Compound  Case  Theory  Remark  Shortest W-W distance within the cluster [Å]  Shortest distance to a surface Si atom [Å]  Net Bader charge on the cluster [e]  Net Hirshfeld spin moment on the cluster [μB]  Adhesion energy against the free cluster frozen in this shape (positive if bound) [eV]
3-atom W cluster on bare C54-TiSi₂(001)  lowest-energy structure lying parallel to the surface  r2SCAN+rVV10  the thin slab distorts; the surface is metastable, as it has a lower form  2.53  2.50  -0.39  0.0  11.80